Computed values

GGA-PBEsol run on orthorhombic Pd11PtAl4 (space group Amm2, no. 38) finished: crystallographic density D_x = 10.69 g/cc, average nearest-neighbor distance ⟨d_NN⟩ = 2.595 Å, a-axis length = 7.852 Å, lattice parameter b = 7.646 Å, unit cell dimension c = 7.623 Å, average nearest-neighbor distance around Pt (CN = 12) = 2.706 Å
HSE run on (10-11)-oriented trigonal Mo2Al surface (space group P-3m1, no. 164), 11.0 Å thin film finished: work function φ = 3.9 eV
GGA-PBEsol run on ordered GeSe0.5Te0.5, Li_Ge (3-fold site) in a sheet, dopant: Li, 12.5% finished: calculated largest E_g near the Fermi energy = 0.506 eV, calculated HOMO-LUMO gap = 0.000 eV
rVV10 run on HfTiV2Se8 (space group C2/m), sheet, 1 layer finished: cleavage energy E_cl = 0.4 J m⁻²